Simulation summary

compound & case & functional & remark & binding energy (positive if bound) relative to interstitial H 5.8 Å into the amorphous InGaZnO4 (Fermi level at the VBM of amorphous InGaZnO4) [eV] & binding energy (positive if bound) relative to interstitial H 5.8 Å into the amorphous InGaZnO4 (Fermi level at mid-gap of amorphous InGaZnO4) [eV] & binding energy (positive if bound) relative to interstitial H 5.8 Å into the amorphous InGaZnO4 (Fermi level at the CBM of amorphous InGaZnO4) [eV] \\
\hline
W on Ga's site with added H near the interface of amorphous HfO2 on amorphous InGaZnO4 & 2.8 Å into the amorphous InGaZnO4 from interface 1 & DFT (r2SCAN) & one site in one model; includes a wider rearrangement of the stack; an unsure charge correction; its depth differs with its charge; not checked against measurements & -0.36 & -0.36 & -0.36 \\